H-covered Si(001)-2×1 with unrebonded SB steps, reaction SiHCl3(g) + H* → SiHCl2* + HCl(g) (exchange with a surface group; the two bonds swap partners) at a surface Si atom at a step's edge, 4.73 nm² cell by ωB97M-V//r2SCAN+rVV10 (remark: not checked against measurements) -> adsorption energy before reaction (negative if bound) -0.39 eV, reaction energy (from the separated reactants to the separated products) 0.81 eV, reaction energy (from the separated reactants to the adsorbed products, before desorption) 0.59 eV, desorption energy of the gaseous product 0.22 eV
F-terminated α-cristobalite SiO2(101) (4.9 F nm⁻²), etch step (*O)2SiF2 + COF2(g) → (*O)SiF3 + *OCOF (COF2 breaking the Si-O back bond; once the site has reacted with 1 HF), simulation cell of 1.63 nm² by HSE06-D3(BJ)//r2SCAN+rVV10 (remark: not checked against measurements) -> adsorption energy before reaction (negative if bound) -0.21 eV, reaction energy (from the separated reactants to the product) -0.05 eV, reaction energy (from the separated reactants to the product, at the best site found) -0.28 eV
otherwise H-covered Si(001)-2×1 with rebonded SB steps, reaction SiH2Cl2(g) → SiHCl2* + H* (dissociative adsorption) at two neighbouring rebonded atoms at a step's foot (bare Ge and bare Ge), 4.73 nm² cell by rev-vdW-DF2//r2SCAN+rVV10 (remark: not checked against measurements; its electronic state is in doubt) -> adsorption energy before reaction (negative if bound) -0.42 eV
bare Ge(100), with buckled dimers (p(2×2)), reaction MoO2Cl2 → MoO2Cl* + Cl* (dissociative adsorption), A = 1.28 nm² per surface cell by r2SCAN+rVV10 (remark: not checked against measurements) -> adsorption energy before reaction (negative if bound) -1.53 eV, reaction energy (from the separated reactants to the product) -1.90 eV, reaction energy (from the separated reactants to the product, at the best site found) -2.07 eV